Calculated properties

[PBEsol] cubic Na2PdH6 in Fm-3m, #225: bulk modulus = 24 GPa
[r²SCAN] cubic MgYPdCu in F-43m, #216: bulk modulus = 84 GPa
[PBEsol] orthorhombic TiNb3Pd8 in Immm, #71: bulk modulus = 210 GPa
[r²SCAN] orthorhombic ordered PbGe0.5Si3.5 in Imm2, #44: bulk modulus = 73 GPa
[PET-OMAD-S (machine-learned potential)] tetragonal Y2ScRh3 in P4/mmm, #123: bulk modulus = 119 GPa
[PBEsol] tetragonal AgCd2GaSe4 in I-42m, #121: bulk modulus = 56 GPa
[PET-OMAD-S (machine-learned potential)] tetragonal TaRh in P4/mmm, #123: bulk modulus = 235 GPa
[PBEsol] Ta5WCN5 in P3m1: bulk modulus = 358 GPa
[Tersoff (force field)] rhombohedral Ge3Si11 in R3m, #160: bulk modulus = 93 GPa
[SevenNet-0 (machine-learned potential)] orthorhombic ordered CdS0.75Te0.25 in Cmmm, #65: bulk modulus = 63 GPa
[PBEsol] cubic RuRhZnSn in F-43m, #216 (remark: doubtful: differences from other cells or methods may come from unequal k-meshes, smearings or other settings): bulk modulus = 203 GPa
[PBEsol] La4Se5S in P-1: bulk modulus = 42 GPa
[PBEsol] Ba2SrPbTeS3 in Pm: bulk modulus = 42 GPa
[PBEsol] orthorhombic Y2Rh2Cu in Immm, #71: bulk modulus = 121 GPa
[r²SCAN] beta-GaN: bulk modulus = 197 GPa [experiment: GaN (wurtzite, P63mc): bulk modulus 210 GPa (Brillouin scattering)]
[PET-OMat-S (machine-learned potential)] monoclinic Cs2Li2Cd2Te3Se in C2, #5: bulk modulus = 18 GPa
[PBEsol] hexagonal Ti6ZnSn2 in P-62m, #189: bulk modulus = 121 GPa
[PET-MAD-S 1.6 (machine-learned potential)] cubic NaScOsH6 in F-43m, #216: bulk modulus = 80 GPa
[MACE-MPA-0 (machine-learned potential)] Na2CdZn3AlGaTe8 in P1: bulk modulus = 30 GPa
[PET-OMAD-S (machine-learned potential)] Ga2Al3P3Sb2 in Imm2: bulk modulus = 66 GPa
[PET-MAD-S 1.6 (machine-learned potential)] BaCaF2 in R-3m: bulk modulus = 41 GPa
[LDA] cubic Ca3SnTe4 in Pm-3m, #221: bulk modulus = 45 GPa
[PBEsol] tetragonal TiVCo2As2 in P-4m2, #115: bulk modulus = 183 GPa
[PET-OMAD-S (machine-learned potential)] monoclinic Mg3HfZr5N3 in Cm, #8: bulk modulus = 95 GPa
[PET-OMAD-S (machine-learned potential)] Al2BP3 in I-4m2: bulk modulus = 101 GPa
[MACE-MPA-0 (machine-learned potential)] orthorhombic Ta2NbMn3Co3Ga3 in Imm2, #44: bulk modulus = 195 GPa
[PET-OMAD-S (machine-learned potential)] tetragonal LaYP2 in P4/mmm, #123: bulk modulus = 73 GPa
[r²SCAN] rhombohedral Ta2WN3 in R32, #155: bulk modulus = 373 GPa
[PET-OMAD-S (machine-learned potential)] tetragonal BeCd3Se4 in I-42m, #121: bulk modulus = 57 GPa
[HSE06] tetragonal TiNbMoSi in P4mm, #99: bulk modulus = 197 GPa
[PET-OMat-S (machine-learned potential)] trigonal Cd6S2Se3Te in P3m1, #156: bulk modulus = 45 GPa
[PBEsol] rhombohedral CaPbTe2 in R-3m, #166: bulk modulus = 42 GPa